First-principles data

Calculations on interstitial H in amorphous In2O3 (in cells of 150 atoms) (In–H–In bridge in charge state -1, bonds of 1.81 and 1.92 Å, min. H···O separation 2.57 Å) with r2SCAN meta-GGA (remark: a learned potential made the glass; this method's wavenumbers just missed their lab check) yield a highest harmonic wavenumber of H of 1708 cm-1 and a Bader charge of H of -0.43 e.